First-principles data

Calculations on intermetallic Ta2BeCo3 (space group R-3m) (on the lattice of Ta2BeNb3) with hybrid DFT (HSE06) yield a calculated band gap E_g of 0.00 eV.
Calculations on Cs2P2SO5 (space group Imm2) (-1% biaxial strain in the (001) plane) with hybrid DFT (HSE06) yield a calculated band gap E_g of 5.58 eV.
With DFT-PBEsol, we obtain for Cs2K3ClI4 (space group Immm) a calculated band gap E_g of 3.78 eV.
With hybrid DFT (HSE06), we obtain for Cd3In2GaSb3S3 (space group Cm) a calculated band gap E_g of 0.48 eV.
With PBEsol+DMFT, we obtain for BaFeRuO6 (space group P312) a calculated band gap E_g of 0.58 eV.
With B3PW91, we obtain for CdZnHg2STe3 (space group Amm2) (-1.6% biaxial strain in the (001) plane) a calculated band gap E_g of 0.99 eV.
Calculations on the hafnium iron nickel silicide HfFeNiSi2 (space group I-4m2) (-2.4% uniaxial strain along [001], other dimensions held) with r²SCAN+SOC yield a calculated band gap E_g of 0.00 eV.
Calculations on intermetallic TaPtTl (space group F-43m) with hybrid DFT (HSE06) yield a calculated band gap E_g of 1.34 eV.
Calculations on the rubidium lithium iridium chloride Rb2LiIrCl6 (space group I4/m) with hybrid DFT (HSE06) (remark: doubtful) yield a calculated band gap E_g of 3.00 eV.
Calculations on rock-salt TiN (space group Fm-3m) (+0.5% biaxial strain in the (001) plane) with hybrid DFT (HSE06) yield a calculated band gap E_g of 0.00 eV. As measured, unstrained TiN (rock-salt (B1), Fm-3m) has a band gap of 0 eV (a metal, no gap).
Calculations on In3GaP3As (space group Amm2) with GW (G0W0@r²SCAN) yield a calculated band gap E_g of 1.25 eV.
With DFT (r2SCAN), we obtain for AsCl2Br (space group P1) (at 4 GPa) a calculated band gap E_g of 2.18 eV.
With DFT-PBEsol, we obtain for Sn (space group Pm-3n) a calculated band gap E_g of 0.00 eV. When Sn (α, Fd-3m) is measured, the band gap is 0.0 eV (0 K).
With r²SCAN+SOC, we obtain for SiC2As4 (space group Pn-3m) a calculated band gap E_g of 0.00 eV.
Calculations on intermetallic TaRh2Zn (space group Fm-3m) with hybrid DFT (HSE06) yield a calculated band gap E_g of 0.00 eV.
With B3LYP, we obtain for Cs2SiH6 (space group Fm-3m) a calculated band gap E_g of 4.02 eV.
With vdW-DF3-opt2, we obtain for PbZn3SSe3 (space group Pmm2) a calculated band gap E_g of 0.59 eV.
Calculations on Fr2MnI2Cl4 (space group I4/mmm) with DFT (r2SCAN) yield a calculated band gap E_g of 0.00 eV.
With r²SCAN+rVV10, we obtain for intermetallic CaCuNiGa2 (space group I-4m2) a calculated band gap E_g of 0.00 eV.
Calculations on LaRu2SiAs (space group I4mm) with MS-PBEl yield a calculated band gap E_g of 0.00 eV.
With DFT-PBEsol, we obtain for InGa3P2Sb2 (space group P3m1) (-1.5% biaxial strain in the (0001) plane) a calculated band gap E_g of 0.00 eV.
Calculations on L12 TiRh3 (-3% uniaxial strain along [111]) with HSE03 yield a calculated band gap E_g of 0.00 eV. As measured, unstrained TiRh3 (Pm-3m) has a band gap of 0 eV (a metal, no gap).
Calculations on intermetallic Ca2PtZn (space group Amm2) with hybrid DFT (HSE06) yield a calculated band gap E_g of 0.00 eV.
With hybrid DFT (HSE06), we obtain for the strontium copper palladium chloride Sr2CuPdCl8 (space group Fmmm) (remark: not the ground state) a calculated band gap E_g of 2.28 eV.